First-principles data

Formula & Space group & Case & Method & Result & measured \\
\hline
MoTe2 & P63/mmc & - & HSE06+D3 & calculated electronic band gap 0.88 eV & band gap 1.04 eV (unstrained, layered flake in photodetector) \\
monoclinic Mo16TiZr7O64 & C2/m & - & rev-vdW-DF2 & calculated electronic band gap 2.85 eV & - \\
cubic Cr3Nb3N & Fd-3m & - & r²SCAN+rVV10 & maximum local magnetic moment 0.98 μ_B; spontaneous magnetization 0.08 T; absolute spin polarisation at the Fermi level 42 % & - \\
orthorhombic PtSrSi2 & Cmcm & (131) surface plane & r²SCAN+rVV10 & γ_surf 1.15 J m-2 & - \\
orthorhombic Ti6Ge5 & Ibam & (101) surface plane & r2SCAN & electron work function 4.09 eV & - \\
hexagonal Zn5Ca & P6/mmm & - & r2SCAN & ρ_calc 5.97 g/cm3; signed distance to the hull of all other phases (positive above) -20 meV per atom; cohesive energy of the solid 1.84 eV per atom; density of states at the Fermi energy 0.31 per eV per atom & - \\
orthorhombic TlPm2Te & Cmcm & - & r²SCAN+rVV10 & volume 30.5 Å3/atom & - \\
hexagonal Al3CuEr3Si2 & P-62m & (11-20) surface plane & r2SCAN & γ_surf 1.40 J m-2 & - \\
Sr2Ti3O8 & C2/m & - & HSE06 & calculated electronic band gap 4.50 eV & - \\
Zr2SbP & P63/mmc & - & r2SCAN & E_form -1.29 eV per atom & - \\
tetragonal Al3Cr & I4/mmm & (112) surface plane, spin polarization neglected & r2SCAN & electron work function 4.40 eV & - \\
triclinic Zr15N16 & P-1 & Mg_i & r2SCAN & interstitial magnesium binding energy 1.71 eV; insertion voltage V_ins (one Mg atom added) 0.85 V; relaxation volume of one Mg interstitial 0.1 Å³; change in total cell magnetisation on addition of one magnesium atom 0.00 μ_B & - \\